Task: estimate the DFT (PBE) result for YNbO4 (P2/c) (relaxed from the Pc structure) (remark: doubtful: it includes the strain energy of another functional's geometry).
Answer: E_f -3.15 eV/atom

Task: estimate the DFT (PBE) result for MoPb2 (P6222).
Answer: E_f 0.72 eV/atom

Task: estimate the DFT (PBE) result for TaTiN2 (P-6m2).
Answer: E_f -1.29 eV/atom

Task: estimate the PET-OMat-S (machine-learned potential) result for RuSi2 (P6/mmm).
Answer: E_f 0.26 eV/atom
As measured, RuSi2 (phase not stated) has a formation enthalpy of -0.231 eV/atom (298 K).

Q: What does DFT (PBE) give for PbAg4Sb2 (R-3m)?
A: The E_f is 0.03 eV/atom.

Task: estimate the PET-OMAD-S (machine-learned potential) result for Ag6SiSb (Pmm2).
Answer: E_f 0.09 eV/atom

Q: What does DFT (PBEsol) give for Ag6InAu (P4/mmm)?
A: The E_f is -0.05 eV/atom.

Q: What does DFT-LDA give for Sn3Si (P-4m2)?
A: The E_f is 0.10 eV/atom.

Task: estimate the PET-MAD-S 1.6+D3(BJ) (machine-learned potential) result for W4S5Se3 (Cm) (ordered, space group Cm, 45% unlike pairs).
Answer: E_f -0.87 eV/atom

Q: What does DFT (PBE) give for TaNbTe8 (P422)?
A: The E_f is -0.29 eV/atom.

Task: estimate the DFT (PBE) result for Li2MnAg2Ge3 (Pn-3m).
Answer: E_f 0.07 eV/atom

Q: What does AM05 give for LaAsSe3 (P21/m) (remark: doubtful: it includes the strain energy of another functional's geometry)?
A: The E_f is -1.06 eV/atom.

Q: What does DFT (r2SCAN) give for MgCoAu (Amm2) (remark: doubtful: it includes the strain energy of another functional's geometry)?
A: The E_f is -0.04 eV/atom.

Q: What does DFT-LDA give for Ba2AgAuBi2 (P-6m2)?
A: The E_f is -0.75 eV/atom.

Q: What does DFT (PBE) give for ZrCoH3 (Cmcm) (ferromagnetically ordered) (remark: doubtful: it includes the strain energy of another functional's geometry)?
A: The E_f is -0.40 eV/atom.

Task: estimate the PET-OMat-S (machine-learned potential) result for In2PAs (Cm).
Answer: E_f -0.23 eV/atom

Task: estimate the DFT (PBEsol) result for VMnAg5 (Cm) (remark: not the ground state).
Answer: E_f 0.30 eV/atom

Q: What does DFT (PBE) give for ZrMoN2 (P-6m2) (remark: doubtful: it includes the strain energy of another functional's geometry)?
A: The E_f is -0.85 eV/atom.

Task: estimate the rev-vdW-DF2 result for Mo2Sn3S10 (C2/m).
Answer: E_f -0.61 eV/atom

Task: estimate the LAK result for ScSi2TaO8 (I-4m2) (remark: doubtful: it includes the strain energy of another functional's geometry).
Answer: E_f -3.27 eV/atom

Task: estimate the DFT (PBE) result for Cs4Cl3Br (Pmmm).
Answer: E_f -2.17 eV/atom

Q: What does DFT-LDA give for NbMoS3Se (P3m1)?
A: The E_f is -1.05 eV/atom.

Q: What does MACE-MPA-0 (machine-learned potential) give for ZnAuInO4 (R3m)?
A: The E_f is -0.96 eV/atom.

Task: estimate the PBEsol+D3 result for MgSnO2 (P21/m) (remark: doubtful: it includes the strain energy of another functional's geometry).
Answer: E_f -1.90 eV/atom